ScSe2 (scandium selenide) (C2/m) / r²SCAN / non-SOC r2SCAN band gap 0.41 eV